## Ge2Si (space group I-4m2), +2% biaxial strain in the (001) plane, other dimensions held
HSE06@PBE results
calculated band-gap energy: 0.8 eV

## Hf2S (space group P6_3/mmc, No. 194)
SCAN results
calculated band-gap energy: 0.0 eV

## Ti3Co2Al2 (space group C2/m)
DFT (PBE) results
calculated band-gap energy: 0.0 eV

## SbSI (space group Pnma, No. 62), +3% [010]/[100] shear strain
HSE06@PBE results
calculated band-gap energy: 2.1 eV
measured: unstrained SbSI (paraelectric, Pnma): optical gap 1.95 eV (300 K, optical absorption edge)

## ferroelectric LiNbO3 (space group R3c)
HSE06@PBE results
calculated band-gap energy: 5.5 eV
measured: band gap 4.0 eV (trigonal)

## In3AlGa2Se6, sheet, in-plane strain: +2.4%, biaxial
HSE06@PBE results
calculated band-gap energy: 2.1 eV

## Hf2VN3 (space group Immm), spins alternating (110) planes
DFT (PBEsol) results
calculated band-gap energy: 0.0 eV

## BaMg2Bi2 (space group P-3m1), -3% biaxial strain in the (0001) plane
PBE0 results
calculated band-gap energy: 1.6 eV

## Y5InN6 (space group C2/m)
r2SCAN0 results
calculated band-gap energy: 2.9 eV

## KPb2SbF2 (space group P-6m2, No. 187), at p = 2 GPa
DFT (PBE) results
calculated band-gap energy: 0.0 eV

## ordered Ge0.9375Si0.0625 (space group Pm, No. 6)
DFT-LDA results
calculated band-gap energy: 0.0 eV

## Na2GeO3 (space group Cmc2_1, No. 36), +2.25% equibiaxial strain in (001)
HSE06@PBE results
calculated band-gap energy: 4.7 eV

## PdCd3 (space group Pm-3m, No. 221), uniaxial strain ∥ [001]: +3%
revTPSS results
calculated band-gap energy: 0.0 eV

## CuCrNI (space group R3m, No. 160), at p = 4 GPa
rev-vdW-DF2 results
remark: not the ground state
calculated band-gap energy: 0.0 eV

## Sc2Ge2Te5 (space group P-3m1)
GW (G0W0 from PBE) results
calculated band-gap energy: 1.0 eV

## Li2BiNbO6 (space group R3)
HSE06@PBE results
calculated band-gap energy: 2.9 eV